the reaction CH3CH(CH3)OH* → CH3CH(CH2)OH* + H* on Rh(111) precovered with 1.9 (EtCp) per nm², 1.57 nm² cell by optB88-vdW//rev-vdW-DF2 (remark: the same calculation in rev-vdW-DF2 missed its lab check on clean surfaces' barriers; it binds differently on the clean surface; the clean surface's cell may differ in width) → ΔETS relative to the clean surface (gas-phase reference for both) 0.18 eV
ZrO2:N,Cl in the polar Pca21 orthorhombic phase, 3.12% N and 3.12% Cl anion-site substitution, stress-free, Zr32O60N2Cl2 cell, single domain, axis 1 the long one and 3 along the polarization as counted from fluorite by HSE06 (remark: not checked against measurements) → C44 83 GPa, C55 76 GPa, C66 113 GPa
reaction Hf(MeCp)(CH3)* → Hf(MeCp)* + CH3* on Si-terminated HfSi(210) (axes b < c < a) by harmonic transition-state theory on r2SCAN+rVV10//rev-vdW-DF2 (remark: the same calculation in rev-vdW-DF2 missed its lab check on barriers) → log₁₀ of the forward rate constant kf (s⁻¹) at 200 °C -3.7, log₁₀ of the forward rate constant kf (s⁻¹) at 300 °C -0.7, log₁₀ of the forward rate constant kf (s⁻¹) at 400 °C 1.3, log10 of the reverse rate coefficient in s⁻¹ per surface site at 300 °C, for unit coverages of the reacting species 8.9
indium gallium oxide (amorphous, 3 In per 1 Ga), In atom (bonded to 6 O; 3.59 Å from the defect) at an O vacancy with one H 2.3 Å away (charge -1; as H on metal; the missing O was bonded to 4 In; the metals nearest to the vacant site are Ga at 1.6 Å, In at 2.2 Å, In at 2.3 Å, In at 2.6 Å and In at 3.7 Å) by r2SCAN (remark: not checked against measurements; a learned potential made the glass; it may ionize in a larger cell; metals trap two of the electrons, and in HSE06 such forms are almost never as stable as charge +1; without the cell's charged background, about 0.2 eV higher per unit of positive charge; with the core hole its sign may differ) → initial-state In 1s core-level binding energy shift relative to the In average in the defect-free film 0.33 eV, ΔEB(In 1s, initial state) with respect to the same site in the defect-free cell 0.13 eV
InGaZnO4 (amorphous, 6.9 surface OH per nm²), C atom (in C4H13HfN2O; bonded to 3 H and N; one of 4 alike) of the adsorbed product of the step O-Hf(NMe2)3* + H2O → O-Hf(NMe2)2(OH)* + HNMe2 (earlier: Hf(NMe2)4 binds at O-H and loses NMe2 as HNMe2), coverage 0.86 per nm² by HSE06 ΔSCF on r2SCAN+rVV10 geometries (remark: its lab check passed, but had no case like this; one small patch, and a learned potential made the glass; the surface is metastable, as it has a lower form; the product may have lower forms) → C 1s core-level binding energy (CLBE, from the surface's pre-adsorption vacuum level, aligned to one measured peak) 290.64 eV
ordered Mg0.125Zn0.875Se (space group F-43m, cubic), Sn substitutional on Zn (Sn_Zn), an ordered alloy, on the 4b site with 4 Se neighbours at a mean 2.47 Å by r2SCAN → no. of unpaired e⁻ (charge +2) 0.0, no. of unpaired e⁻ (charge +1) 1, no. of unpaired e⁻ (charge 0) 0.0, local magnetic moment on the Sn atom in charge state +1, within its PAW sphere 0.17 μ_B
diffusion of the W vacancy along the coincidence interface of tetragonal WSi2(110) with N-terminated TiN(111), matched at 4:9 surface cells, rotated by 0.2°, TiN strained by 1.2% and 0.4% by r2SCAN (remark: this method missed its lab check; an idealized interface) → migration activation energy Ea,m parallel to [-111] 2.43 eV, lowest-direction migration energy relative to bulk -3.97 eV, migration barrier in the easiest direction minus the bulk's, plus the segregation energy -6.78 eV
indium zinc oxide (amorphous, 2 In per 1 Zn), In atom (bonded to 5 O; 4.00 Å from the defect) at an O vacancy (charge 0; the missing O was bonded to 3 In and 1 Zn; nearest metals Zn at 1.8 Å, In at 1.8 Å, In at 2.5 Å, In at 2.7 Å and Zn at 3.8 Å) by r2SCAN (remark: not checked against measurements; a learned potential made the glass; with the core hole its sign may differ) → initial-state In 1s core-level binding energy shift relative to the In average in the defect-free film -0.08 eV, ΔEB(In 1s, initial state) with respect to the same site in the defect-free cell 0.21 eV
Ti at the Σ5 (310)[001] symmetric tilt grain boundary in bcc W, substituting for W, 3.15 solute atoms per nm² by PBEsol + spin-orbit coupling + Landauer transport (remark: the same calculation in r2SCAN missed its lab check on pure metals' clean boundaries; the solute hardly binds there; the solute's site lies off the boundary plane; may not be converged) → added area-specific resistance vs. the undoped boundary 0.21 fΩ m², resistance-area product 1.45 fΩ m², mean reflection coefficient for electrons 53.9 %, Landauer conductance per unit area 0.3723 ×10¹⁵ S/m²
IrSi (space group Pnma), Ti on Ir's site by optB86b-vdW on r2SCAN geometries (remark: not checked against measurements) → dissolution energy of Ti with elemental bulk Ti and Ir as reference states -0.14 eV
ZrCp(NMe2)3 adsorbed on hydroxylated wurtzite ZnO(0001), with 5.6 bridging OH per nm², coverage 0.92 per nm², intact by r2SCAN+rVV10 (remark: partly dissociated, with a bond stretched by over 18%; the slab has an unscreened polarization field; a bond of the surface opens) → shortest bond from adsorbate Zr to surface O 2.22 Å, shortest bond from adsorbate N to surface Zn 2.01 Å, length of the shortest O-H···N H-bond, measured from the surface H atom to the acceptor 1.87 Å, largest-magnitude change in Zr-N bond length on adsorption (signed) 0.451 Å, largest-magnitude change in Zr-C bond length on adsorption (signed) 0.071 Å, largest-magnitude change in C-N bond length on adsorption (signed) 0.020 Å
O_i point defect near the interface of a-ZrO2 on a-Al2O3, 0.2 Å into the amorphous Al2O3 from interface 2, bonded to 1 Al + 1 O + 2 Zr at charge 0, bonded to 2 Al + 1 Zr at charge -2 by HSE06 (remark: one site in one model; this method missed its lab check) → isotropic 17O hyperfine parameter at the most spin-polarized atom in charge state -1 -77.6 MHz
surface reaction WOCl4_ad → WCl4_ad + O_ad on Si-terminated WSi2(112) (tetragonal phase) in the presence of 5.6 coadsorbed I per nm², 1.24 nm² cell by rev-vdW-DF2 (remark: this method missed its lab check on clean surfaces' barriers; the layer has a lower arrangement that the search missed; the barrier may be too high, as the path starts above the reactants' lowest state; the surface itself rearranges; the layer rearranges into a higher form than its reference, and a lower one may exist; may include a further rebuilding of the surface; the clean surface was searched harder than the layer; it binds differently on the clean surface) → ΔETS relative to the clean surface (gas-phase reference for both) 1.86 eV
Co diffusion along the coincidence interface of Cu(111) with C-terminated 3C-SiC(-1-1-1), matched at 13:9 surface cells, rotated by 13.9°, SiC strained by -1.4% and -1.4% by r2SCAN (remark: this method missed its lab check; an idealized interface) → Q along [-101] (formation + migration) 1.34 eV, Q along [1-21] (formation + migration) 1.34 eV, change in diffusion activation energy from bulk to boundary (direction of lowest activation energy) -0.64 eV, activation energy in the easiest direction minus the bulk value, plus the segregation energy -0.86 eV
slab model of the monoclinic ZrO2 (-111) surface (P21/c, free-standing, 6 cation layers), 2×1 cell, bare, doped with 1 Si for Zr per 89 Å² cell, dopants in the middle layers by r2SCAN+rVV10 (remark: not checked against measurements) → E_sol (α-cristobalite in, m-ZrO2 out) 2.203 eV per Si, unsigned change in vacuum-level step relative to the undoped film 0.19 eV
HfZrO4 (space group Pc), La on Zr's site next to Si on Hf's site, polar orthorhombic phase, Hf and Zr in alternate (001) planes, charge 0, spin 1/2, about C1 symmetry, nucleus: Hf with 7 O at 2.09 to 2.32 Å, 3.44 Å from the atom with the most spin by DD-PBE0 on HSE06 geometries (remark: a lower, rearranged state exists; the isotropic part lacks core polarization) → ¹⁷⁷Hf Fermi contact hyperfine interaction -11.1 MHz, ¹⁷⁷Hf anisotropic hyperfine parameter b (A∥ = a + 2b) 0.37 MHz